Calculations on TiB (titanium boride) (#62) with DFT-PBE yield a density of states within about 0.4 eV of the Fermi level of 0.545 states/eV per atom.